Computed values

According to HSE06 on r²SCAN+rVV10 geometries, an unsupported (110) nanosheet comprising 8 cationic layers of m-HfO₂ (P21/c) (under -3% biaxial strain, clean surfaces) (remark: not checked against measurements; the k-mesh can miss a band edge) has a depth of the bulk conduction band minimum below the mean vacuum level of the two faces of 1.01 eV.
At the optB88-vdW//rev-vdW-DF2 level, the reaction cyclo[CH(SiH2)CHCHCHCH]* → (Cp)* + SiH2* on Sc/Si-terminated ScSi(010) (axes c < a < b) (remark: not checked against measurements; the program warned about an electronic state) shows a ΔE_r (each adsorbed species calculated separately) of -0.79 eV.
At the HSE06-D3(BJ)//r²SCAN+rVV10 level, the reaction Mg* + 2 Cl* + 2 Hhfac(g) → Mg vacancy + Mg(hfac)2(g) + 2 HCl(g) at a top Mg atom (originally bonded to 5 Cl) on MgCl₂(101̄4) (1.56 nm² slab cell) (remark: r2SCAN+rVV10 missed its lab check on which materials etch) shows an overall energy of reaction per atom etched of 2.09 eV.
At the r²SCAN+rVV10 level, the reaction Ge-H* + BuSH → Ge-SBu* + H2 (BuSH = butanethiol) on Si₀.₅Ge₀.₅(100)-(2×1):H (1 H per dimer atom) (in-plane cell area 1.22 nm²) (remark: one random arrangement of the alloy) shows a d(S–Ge) of the new bond in the product of 2.24 angstrom.